Simulation summary

a-Si$_3$N$_4$ with an areal density of 4.3 per nm² for NH$_2$ and 4.3 per nm² for NH, H2O adsorbed on a full inhibitor layer of acetylacetone (enol) (bound by Hacac + NH2* → C5H7O2* + NH3; 3.4 per nm²), in-plane cell area 1.16 nm² / transition-state theory on ωB97M-V//r2SCAN+rVV10 (remark: r2SCAN+rVV10 missed its lab check on layers' densities and losses; one patch of a glass that a learned potential made; the slab has a lower form) / log10 of the rate constant of molecular desorption in s⁻¹ (150 °C): 12.6